## Na2WO4 in Cmcm
DFT-PBE results
D$_{calc}$: 4.392 g cm⁻³
mean nearest-neighbor separation: 1.948 Å
length of lattice vector a: 6.353 Å
cell length b: 9.637 Å
lattice constant c: 7.256 Å
mean bond length between the W site and its 4 nearest neighbours: 1.794 Å

## rhombohedral TiWCB in R3m, same cell size and shape as TiWCN
DFT-PBEsol results
mean nearest-neighbor separation: 2.135 Å
mean bond length between the B site and its 6 nearest neighbours: 2.166 Å